{"compound": "diamond cubic Si", "space_group": "Fd-3m", "system": "vanadium (V, which isn't a vacancy) on Si's site, charge 0, spin 1/2, about D2d symmetry, nucleus: Si with 4 Si at 2.35 to 2.36 Å, 3.88 Å from the atom with the most spin, mean of 8 alike", "method": "DD-PBE0 on HSE06 geometries", "remark": "the ground state is unsure; sensitive to the k-mesh", "site spin magnetisation (Voronoi-cell integration) [electrons]": 0.001}